Simulation summary

Formula & Case & Functional & Remark & Co–O internuclear separation for the new bond in the first-listed product [Å] & BO_Mayer(Co–O) of the new bond in product 1 & Hirshfeld charge of Co in the first product [e] \\
\hline
gas-phase protolysis Co(EtCp)2 + HCOOH → Co(EtCp)(HCOO) + EtCpH & EtCpH: 1-ethylcyclopentadiene & ωB97X-D3(BJ) & a ground state's spin is unsure & 2.07 & 0.96 & 0.38 \\